Compound & Space group & Case & Method & Remark & Result \\
\hline
gas-phase formation of Ti(NH2)2I2 and HI from Ti(NH2)I3 and NH3 by protonolysis & - & - & r²SCAN-D4//ωB97X-D3(BJ) & the same calculation in ωB97M-V missed its lab check on transition metals' reaction enthalpies & reaction enthalpy at 298 K 59.3 kJ/mol \\
monoclinic hafnia & No. 14 & pair made of carbon substituting for oxygen and zirconium substituting for hafnium, charge +1, spin 1/2, on the O site with 3 Hf at a mean 2.08 Å, about C1 symmetry, nucleus: Hf with 7 O at 2.04 to 2.24 Å, 3.14 Å from the atom with the most spin & DD-PBE0 on HSE06 geometries & the isotropic part lacks core polarization & isotropic ¹⁷⁷Hf hyperfine coupling a 27.9 MHz; axial ¹⁷⁷Hf hyperfine coupling b (A∥ = a + 2b) 1.90 MHz \\
polar Pca2₁ phase of ZrO2 with 6.25 cat.% Sn & - & (001) film, εxx = εyy = +2%, single SQS cell (Zr30Sn2O64) & r²SCAN+rVV10 & not checked against measurements & lattice constant a 5.381 Å; lattice constant b 5.158 Å; lattice constant c 5.035 Å \\
nitrogen substituting for oxygen together with added hydrogen near the amorphous HfO2/amorphous In2O3 interface & - & d_int = 5.5 Å (in a-In2O3, from interface #1) & HISS & one site in one model; includes a wider rearrangement of the stack; an unsure charge correction; the passivant doesn't stay bonded at the defect; not checked against measurements & passivation reaction energy (negative if exothermic) exchanging atoms with H2 molecules (Fermi level at mid-gap of amorphous In2O3) -2.80 eV \\
Ga7AlAs8 & F-43m & Zn on Ga's site, an ordered alloy, on the 24g site with 4 As neighbours at a mean 2.46 Å & r²SCAN with HSE06 band edges + a hydrogenic model with r²SCAN's band mass & spin-orbit coupling matters here, and is left out; this method missed its lab check & transition level above valence band (0/-1) 0.04 eV; transition level below conduction band (0/-1) 1.45 eV \\
a shorted capacitor of polar (Pca21) Hf0.5Zr0.5O2 (001) between Mo(110) electrodes & - & 8 cation planes thick, ordered alloy, at +1% biaxial strain, bcc Mo strained to fit the film, abrupt single-domain model, polarization counted from cubic fluorite & TASK on r²SCAN+rVV10 geometries & the same calculation in r2SCAN+rVV10 missed its lab check; includes any change in the interface's bonding & change in the electron barrier on polarization switching (pointing away from the electrode minus toward it) 0.24 eV \\
amorphous GaZnO_x (Ga/Zn = 2/1) & - & O atom (bonded to 2 Ga and 1 Zn; 3.48 Å from the defect) at an O vacancy (charge 0; the missing O was bonded to 2 Ga and 2 Zn; nearest metals Zn at 1.6 Å, Zn at 1.6 Å, Ga at 1.9 Å, Ga at 2.5 Å and Ga at 3.5 Å) & LAK on r²SCAN geometries & such values missed their lab check; a learned potential made the glass & quadrupole coupling C_Q of ¹⁷O 4.77 MHz \\
HfZrO4 & Pc & Co on Hf's site, polar orthorhombic phase, Hf and Zr in alternate (001) planes, charge -1, spin 2, about C1 symmetry, nucleus: Zr with 7 O at 2.00 to 2.29 Å, 3.54 Å from the atom with the most spin & HSE & hardly checked against measurements for such a metal; the isotropic part is numerically unsure by about 3 MHz; the isotropic part lacks core polarization & principal ⁹¹Zr hyperfine value (smallest in size) -1.25 MHz; principal ⁹¹Zr hyperfine value (middle in size) -1.71 MHz; principal ⁹¹Zr hyperfine value (largest in size) -2.66 MHz \\
bixbyite indium(III) oxide & No. 206 & pair made of germanium substituting for indium and magnesium substituting for indium, charge 0, on the In site with 6 O at 2.18 Å and the In site with 6 O at 2.13 to 2.23 Å, atom: Mg with 6 O at 2.06 to 2.38 Å, part of the defect & PBEsol ΔSCF on r²SCAN geometries & such values missed their lab check, which had only other elements; the frozen core may make Mg's shifts 10 to 20% too large & core-level Mg 2p binding-energy shift (relative to Mg on In's site at charge -1) 0.52 eV \\
amorphous In-Ga-Zn-O (In:Ga:Zn = 5:1:6) & - & O atom (bonded to 2 In and 2 Zn; 2.93 Å from the defect) at an O vacancy (charge 0; the missing O was bonded to 4 Zn; nearest metals Zn at 1.5 Å, Zn at 1.6 Å, Zn at 1.7 Å, Zn at 2.9 Å and Zn at 3.2 Å) & LAK on r²SCAN geometries & such values missed their lab check; a learned potential made the glass & quadrupole coupling C_Q of ¹⁷O -1.63 MHz \\
H_i in the interfacial region of Si3N4 on Si(001) & - & 1.5 Å deep in the amorphous Si3N4 measured from interface #2, number of bonds: 1 to N for charge +1 e, 1 to Si for charge -1 e & HSE & one site in one model; one charge is only metastable; its depth differs with its charge; this method missed its lab check & transition level above valence band of Si (+1/-1) 1.34 eV; transition level below conduction band of Si (+1/-1) -0.21 eV; transition level above valence band of amorphous Si3N4 (+1/-1) 2.80 eV; transition level below conduction band of amorphous Si3N4 (+1/-1) 1.64 eV \\
hydroxylated β-Ga2O3(010) (5.8 nm⁻² terminal OH, 5.8 nm⁻² bridging OH) & - & etch step *Ga + *OH + HF(g) + NH3(g) → *Ga-F + H2O(g) + NH3(g) (HF turning OH into H2O, with NH3 as the proton's relay), in-plane cell area of 1.37 nm² & HSE06-D3(BJ)//r²SCAN+rVV10 & not checked against measurements; a barrierless path may exist; a better way to the gas may need less; a higher saddle may lie on the way; no saddle was found & activation barrier (from the start of the path) 2.10 eV; overall barrier (largest rise from any state to a later one, desorption included) 2.10 eV \\